Calculated properties

L12 Pd3Pt in Pm-3m, neutral Pd-on-Pt antisite, 32-atom cell, Pd-rich
functional: rSCAN
remark: doubtful: it includes the strain energy of another functional's geometry
defect formation enthalpy ΔH_f: 0.02 eV